Calculated properties

| Formula | Space group | System | Method | Solution energy of In [eV] | Solution energy of In referenced to its chemical potential at saturation [eV] | In impurity relaxation volume Ω_rel [Å^3] |
|---|---|---|---|---|---|---|
| FeAlSi2 | Cmcm | In as a dilute alloying solute | r2SCAN | 1.27 | 1.27 | 7.5 |